Y5W2O12 (C2/m), (001) slab
functional: r2SCAN+U
remark: may be polar
surface energy σ: 1.42 J/m^2

Sr3LaMn2O8 (Amm2), (010) slab
functional: r²SCAN
surface energy σ: 1.04 J/m^2

Sr2Pd4Zn5 (Fmmm), (010) slab
functional: r²SCAN
surface energy σ: 0.96 J/m^2

A15 Mo3Al (Pm-3n), (221) slab
functional: r²SCAN
surface energy σ: 3.23 J/m^2

inverse spinel NiFe2O4 (Imma), (211) slab
functional: r2SCAN+U+rVV10
remark: may be polar
surface energy σ: 1.87 J/m^2

Sc4Ir7Ge6 (Im-3m), (100) surface
functional: r²SCAN
surface energy σ: 2.10 J/m^2

Ca11Cu4In9 (Cmmm), (120) slab
functional: r2SCAN+rVV10
surface energy σ: 1.00 J/m^2

Ca7Zr8Sb(BO3)16 (P-1), (111) surface
functional: r²SCAN
surface energy σ: 0.72 J/m^2

Ca3Ti2O7 (Cmc21), (010) slab
functional: r2SCAN+rVV10
remark: perhaps lowered by a distortion
surface energy σ: 1.16 J/m^2

Ni5Pd7 (C2/m), (30-2) surface
functional: r²SCAN
surface energy σ: 1.62 J/m^2

MgZn2-type BaMg2, (10-10) slab
functional: r2SCAN+rVV10
surface energy σ: 0.56 J/m^2

Sc2Fe3Si (P63/mmc), (10-11) slab
functional: r²SCAN
surface energy σ: 2.10 J/m^2